hafnium oxide (HfO2) (Pca2_1), Zr_Hf-H_i complex, charge -1, C1 symmetry, local vibrational mode: the 3rd highest of 3 by r2SCAN => harmonic wavenumber ν̃ 1110 cm⁻¹, harmonic frequency with the defect's H replaced by D 842 cm⁻¹
hydroxylated α-cristobalite SiO2(101) with 4.9 single silanols per nm², reaction O-Sc(C5H5)2* + O3 → O-Sc(C5H5)(C5H5O3)* (oxidant's insertion; following O-H* + ScCp3 → O-Sc(C5H5)2* + CpH; the grafted Sc is bonded to one O and one OH of the surface), in-plane supercell area 1.63 nm² by transition-state theory on rev-vdW-DF2//r2SCAN+rVV10 (remark: not checked against measurements; one determinant describes ozone poorly) => log10 of the rate in s⁻¹ per unoccupied site for gas-phase reactant at 1 Torr crossing the barrier at 200 °C 4.8, log10 of the rate in s⁻¹ per unoccupied site for gas-phase reactant at 1 Torr crossing the barrier at 300 °C 4.1, log10 of the rate in s⁻¹ per unoccupied site for gas-phase reactant at 1 Torr crossing the barrier at 400 °C 3.7, log10(k/s⁻¹) from the adsorbed state at 100 °C 8.8, log10(k/s⁻¹) from the adsorbed state at 200 °C 9.4, log10(k/s⁻¹) from the adsorbed state at 300 °C 9.9